Hf3S3SeTe2 in P31m, trigonal was studied in rVV10, where its lowest zone-centre optic mode frequency (negative when imaginary) equals 57.22 cm^-1. Within DFT (PBEsol), chalcopyrite CdSiAs2 (shear strain of +4.5% between the [110] and [001] directions) is found to have an E(ε) − E(0) of 6.572 meV atom⁻¹ and a τ_shear of 1.974 GPa. Sr2Al3Ge in Pmm2, orthorhombic was studied in DFT (PBEsol), where its mean density of states in a window of roughly ±0.2 eV centred on E_F equals 0.414 states/eV per atom, its VRH shear modulus G equals 35.98 GPa, its Young's modulus E in the Hill approximation equals 85.83 GPa, its free-carrier plasma energy averaged over all directions equals 3.172 eV, its bulk resistivity × MFP, directional mean equals 25.02 10⁻¹⁶ Ω m² and its ν (Hill average) equals 0.193. Within SCAN+rVV10, Mg2AuZn3 in R-3m, rhombohedral is found to have a heat of formation of -0.39 eV per atom.